Computed values

We ran r2SCAN with HSE06 band edges on the point defect Cu_Y in triclinic CuY3O6 (space group P-1) (Wyckoff position 2i (0.39, 0.47, 0.73), chemical potentials set by the decomposition products) (remark: further charges may be stable) and found that its defect formation energy at mid-gap is 0.70 eV.
We ran r2SCAN+rVV10 with HSE06 band edges on Mo2N(001) on top of Sb2TeSe2(0001) (remark: this method failed a lab check: a barrier's change between two metals on one substrate) and found that its n-type SBH is 0.22 eV and its p-type SBH is 0.12 eV.
When rhombohedral Ir2CoSc4 (space group R-3m) is calculated with r2SCAN with spin–orbit coupling, the magnetocrystalline anisotropy coefficient is 1.94 MJ/m³.
When GeI2 on HfSe3 is calculated with r2SCAN+rVV10, the interface dipole barrier is -0.008 eV.
When the point defect B_i in orthorhombic BiB3O6 (space group Pca2_1) is calculated with DFT-HSE06 (remark: further charges may be stable), the (3+/+) transition level above the valence band is 3.04 eV, the (3+/+) transition level below the conduction band is 2.33 eV, the (+/0) donor level above the valence band is 4.70 eV, the (+/0) donor level below the conduction band is 0.68 eV, the (0/-) acceptor level above the valence band is 5.35 eV and the (0/-) acceptor level below the conduction band is 0.02 eV.
We ran G0W0@r2SCAN on Pb4V2O4(Se2O5)(SeO3)4 (space group Fdd2) (on the r2SCAN structure) and found that its computed bandgap energy is 4.16 eV.
When orthorhombic IrRhSr2 (space group Amm2) is calculated with DFT-r2SCAN, the zz component of the Ir electric-field-gradient tensor in its principal axis system is 4.95 ×10²¹ V/m², the iridium electric field gradient (EFG) asymmetry parameter is 0.87, the modulus of the iridium nuclear quadrupole coupling e²Qq/h is 97.7 MHz and the maximum iridium nuclear quadrupole resonance (NQR) frequency is 54.6 MHz.
When monoclinic Zn4Au2Hf3 (space group C2/m) is calculated with DFT-r2SCAN, the zz component of the Au electric-field-gradient tensor in its principal axis system is 22.8 ×10²¹ V/m², the gold electric field gradient (EFG) asymmetry parameter is 0.09, the modulus of the gold nuclear quadrupole coupling e²Qq/h is 301 MHz and the maximum gold nuclear quadrupole resonance (NQR) frequency is 151 MHz.
We ran r2SCAN with HSE06 band edges on the point defect Na_Ta in rhombohedral TaBa3NaO6 (space group R-3c) and found that its (-/2-) double acceptor level above the valence band is 1.53 eV, its (-/2-) double acceptor level below the conduction band is 3.39 eV, its (3-/4-) transition level above the valence band is 2.09 eV and its (3-/4-) transition level below the conduction band is 2.83 eV.
When Ca on La's site in La(CO3)F (space group P-62m) (in the growth that favours it most) is calculated with r2SCAN with HSE06 band edges (remark: further charges may be stable; The perfect crystal gains by a distortion that a defect or a carrier set off in another calculation, so it is probably unstable at 0 K, and these numbers are for the undistorted form), the energy of formation for net charge 0 with the electron chemical potential at the VBM is 1.06 eV.
When the 193Ir Mössbauer resonance in tetragonal Ga5IrSr (space group P4/mmm) is calculated with DFT-r2SCAN, the Mössbauer quadrupole splitting of iridium is 0.36 mm/s, the zz component of the Ir electric-field-gradient tensor in its principal axis system is 2.32 ×10²¹ V/m² and the iridium electric field gradient (EFG) asymmetry parameter is 0.00.
We ran DFT-PBEsol on TiBr2 (space group P-3m1) (remark: it relaxed far from the starting structure; in its own antiferromagnetic order) and found that its net magnetization is 0.00 μB per atom.
We ran DFT-r2SCAN on EuAsO4 (space group I41/amd) and found that its valence band edge splitting ΔEv between spin channels is 0.32 eV and its spin splitting between the conduction band edges is 3.77 eV.
When monoclinic Sb2S3 (space group C2/m) is calculated with r2SCAN with spin–orbit coupling (remark: The undoped crystal's own electrons and holes change the coefficient by 10 μV/K or more up to 10¹⁸ per cm³ at 900 K, and the second set's often at heavier doping and lower temperature too. Those values hang on the gap, and on giving electrons and holes the same relaxation time. r2SCAN usually makes a gap too narrow. HSE06 gives these bands a gap of 1.69 eV), the σ/τ (undoped, best-conducting axis, 600 K) is 4.3e-05 ×10¹⁸ per Ω m s, the undoped electrical conductivity over relaxation time along the second principal axis at 600 K is 2.8e-05 ×10¹⁸ per Ω m s and the lowest principal conductivity over scattering time at 600 K without doping is 2.5e-05 ×10¹⁸ per Ω m s.
We ran r2SCAN with spin–orbit coupling on tetragonal MnAgCsSe2 (space group I-4m2) and found that its orbital magnetic moment of manganese with spins along c is 0.014 Bohr magnetons and its Mn orbital moment for magnetization along [1 −1 0] is 0.014 Bohr magnetons.
We ran r2SCAN with HSE06 band edges on the point defect V_Nb in monoclinic NbAlSr4O8 (space group P2_1/c) (under the most favorable growth conditions for the defect) (remark: further charges may be stable) and found that its defect formation energy at mid-gap is 3.34 eV.